Simulation summary

Crystal  Method  Remark  Valence offset (film less substrate) [eV]  Conduction offset (film less substrate) [eV]
film of cubic ZrCoBi(110) on orthorhombic In$_{4}$Te$_{3}$(010)  r2SCAN+rVV10 with HSE06 band edges  -  -0.270  0.559
film of cubic BeS(111)B on hexagonal InGaO$_{3}$(0001)  r2SCAN+rVV10 with HSE06 band edges  -  1.47  2.25
film of orthorhombic NaAlF$_{4}$(010) on cubic SrO(100)  r2SCAN+rVV10 with HSE06 band edges  -  -4.94  -0.425
film of orthorhombic SrY$_{2}$O$_{4}$(101) on cubic AlP(110)  r2SCAN+rVV10 with HSE06 band edges  -  -1.60  1.43
film of cubic RbI(110) on orthorhombic Sr$_{3}$GeO(100)  r2SCAN+rVV10 with HSE06 band edges  -  -4.62  -0.672
film of orthorhombic InGaN$_{2}$(010) [wurtzite (10-10)] on orthorhombic Ge$_{2}$ON$_{2}$(110)  r2SCAN+rVV10 with HSE06 band edges  -  1.44  -1.43
film of cubic SrSe(100) on tetragonal GeO$_{2}$(100)  r2SCAN+rVV10 with HSE06 band edges  -  2.24  1.43
film of tetragonal TmOI(001) on cubic KH(100)  r2SCAN+rVV10 with HSE06 band edges  4f levels left out  -2.25  -2.74
film of rhombohedral CaSnO$_{3}$(10-14) on tetragonal K$_{2}$HgO$_{2}$(001), coincidence cell 2  r2SCAN+rVV10 with HSE06 band edges  -  -1.97  -0.458
film of monoclinic LuTaO$_{4}$(11-1) on orthorhombic CaBr$_{2}$(100)  r2SCAN+rVV10 with HSE06 band edges  -  -1.08  -1.26
film of rhombohedral GaGeTe(0001) on orthorhombic Cs$_{2}$Se$_{3}$(110)  r2SCAN+rVV10 with HSE06 band edges  -  0.0290  -0.805
film of tetragonal CuAlTe$_{2}$(110) on trigonal SiO$_{2}$(01-11)  r2SCAN+rVV10 with HSE06 band edges  -  3.43  -2.32
film of hexagonal BeO(10-10) on InSe(0001) [P6$_{3}$/mmc]  r2SCAN+rVV10 with HSE06 band edges  -  -2.86  5.62
film of monoclinic Nb$_{2}$O$_{5}$(001) on orthorhombic Ag$_{2}$GeS$_{3}$(100)  r2SCAN+rVV10 with HSE06 band edges  -  -2.67  -0.187
film of monoclinic As$_{2}$Se$_{3}$(010) on monoclinic TiS$_{3}$(001)  r2SCAN+rVV10 with HSE06 band edges  -  0.186  1.06
film of rhombohedral NaScO$_{2}$(0001) on hexagonal MoSe$_{2}$(0001)  r2SCAN+rVV10 with HSE06 band edges  -  0.0751  4.46